Calculations on NiC₈H₁₂S₄ (space group P-1, No. 2) with r²SCAN+rVV10 yield an elastic stiffness C11 of 20.6 GPa, an elastic stiffness C12 of 4.9 GPa, an elastic stiffness C13 of 4.6 GPa, an elastic stiffness C22 of 32.4 GPa, an elastic stiffness C23 of 12.8 GPa and an elastic stiffness C33 of 18.1 GPa.
Calculations on Al₄PdLa (space group Cmcm, No. 63) with r²SCAN yield a reflectivity (450 nm) of 59 %, a reflectivity (550 nm) of 60 %, a reflectivity (633 nm) of 61 % and a reflectivity (650 nm) of 61 %.
With r²SCAN, we obtain for Ta4GaSi (space group I422) an elastic stiffness C11 of 351 GPa, an elastic stiffness C12 of 164 GPa, an elastic stiffness C13 of 140 GPa, an elastic stiffness C33 of 363 GPa, an elastic stiffness C44 of 162 GPa and an elastic stiffness C66 of 143 GPa.
Calculations on Ca₃H₅Cl (space group Cmcm, No. 63) with HSE yield a calculated band gap E_g of 2.97 eV.
With r²SCAN, we obtain for TaSb3O8 (space group Pc) an atomic volume of 13.3 Å3/atom.
With r²SCAN, we obtain for HoAu (space group Cmcm) an elastic stiffness C44 of 33.9 GPa, an elastic stiffness C55 of 51.0 GPa and an elastic stiffness C66 of 1.4 GPa.
Calculations on CmIn (space group P4/mmm, No. 123) with r²SCAN yield an average Bader charge of Cm of 0.93 e and an average net Bader charge per In atom of -0.93 e.
With r²SCAN, we obtain for MnNiSb4 (space group P2/m) a Fermi-level density of states g(E_F) in the presence of SOC of 0.38 per eV per atom.
Calculations on RaCrN3 (space group P21/m) with r²SCAN yield a net magnetization of 0.15 T and a spin polarization at E_F of 100 %.
With r²SCAN+rVV10, we obtain for Hg2AsF3 (space group P-1) an energy above hull (E_hull) of 86 meV atom⁻¹, an atomization energy per atom of 2.65 eV/atom, a density of 7.20 g/cc and a formation energy with SOC of -1.426 eV/atom.
Calculations on ZnAs (space group Pbca) with r²SCAN yield a conduction-band density-of-states effective mass of 0.78 m_0, an effective DOS N_c (T = 300 K) of 1.7e+19 cm⁻³, an energy of the next conduction band above the lowest one of 0.28 eV, a valence-band hole effective mass of 0.31 m_0, a density-of-states mass m_d* for holes of 0.56 m_0 and an effective density of states in the valence band at 300 K of 1.1e+19 cm⁻³.
With r²SCAN+rVV10, we obtain for Li2PbGeTe4 (space group Cm) an E_form of -0.55 eV/atom.
Calculations on Ta₂FeBa₃O₉ (space group C2/m, No. 12) with r²SCAN+U yield a m_e* of 0.93 m_0.
Calculations on K₃PuO₄(OH)₂·2H₂O (space group P2₁/c, No. 14) with r²SCAN yield an atomic volume of 12.1 Å3/atom.
With r²SCAN, we obtain for SnPd₃Sc₄ (space group R-3m, No. 166) an elastic stiffness C11 of 149 GPa, an elastic stiffness C12 of 100 GPa, an elastic stiffness C13 of 76.3 GPa, an elastic stiffness C33 of 169 GPa, an elastic stiffness C44 of 33.5 GPa and an elastic stiffness C14 of -4.4 GPa.
Calculations on Hf₂S (space group P-3m1, No. 164) with r²SCAN yield a Fermi-level density of states g(E_F) in the presence of SOC of 0.25 per eV per atom and an E_coh with spin-orbit coupling of 6.13 eV/atom.
Calculations on CoCu₂Sr₂O₂S₂ (space group I4/mmm, No. 139) with r²SCAN yield a Pugh's ratio B/G of 2.02, a speed of longitudinal sound waves of 5.27 km/s, a v_t of 2.88 km/s, a v_m of 3.21 km/s, a Debye temperature θ_D of 382 K and a lower limit of lattice thermal conductivity of 0.98 W/m·K.
With r²SCAN, we obtain for Sc2TiAlN (space group P4/mmm) an E_form of -1.11 eV/atom.
Calculations on FeCu₂Li₃O₆ (space group C2/m, No. 12) with r²SCAN+U yield an E(VB) − E(VB−1) in the spin channel of the valence-band maximum of 0.06 eV.
Calculations on Bi₄In₂CaSr₂ (space group C2/m, No. 12) with r²SCAN+rVV10 yield a Ca quadrupolar coupling constant C_Q (absolute value) of 1.22 MHz, a highest Ca NQR frequency of 0.241 MHz, a principal component of the electric field gradient at the indium site of 8.40 ×10²¹ V/m², a quadrupole asymmetry parameter for indium of 0.84, an In quadrupolar coupling constant C_Q (absolute value) of 157 MHz and a highest In NQR frequency of 24.6 MHz.
Calculations on RuSc (space group Imma, No. 74) with r²SCAN yield a NN Sc–Ru separation of 2.71 Å.
Calculations on TiGeAs (space group P4/nmm, No. 129) with r²SCAN yield a free-carrier plasma energy without interband screening of 4.71 eV, a lowest principal unscreened plasma frequency of 2.23 eV, a first (lowest) plasmon energy of 19.05 eV, a percentage of solar radiation absorbed by an opaque slab of 47 %, a luminous transmittance T_lum for a 10 nm thin film of 19 % and a width of the hyperbolic region of 0.00 eV.
With r²SCAN+rVV10, we obtain for CuAg₂SbTe₄ (space group I-42m, No. 121) an Ag 4d contribution to N(E_F) in states per eV per Ag atom of 0.099, a Cu 3d contribution to N(E_F) in states per eV per Cu atom of 0.22, a Sb 5s contribution to N(E_F) in states per eV per Sb atom of 0.16, a Sb 5p contribution to N(E_F) in states per eV per Sb atom of 0.067, a Te 5s contribution to N(E_F) in states per eV per Te atom of 0.008 and a Te 5p contribution to N(E_F) in states per eV per Te atom of 0.45.
Calculations on PtCoBiO₆ (space group P-31c, No. 163) with r²SCAN+U yield a NN Co–O separation of 1.89 Å, a NN Pt–O separation of 1.97 Å and a NN Bi–O separation of 2.21 Å.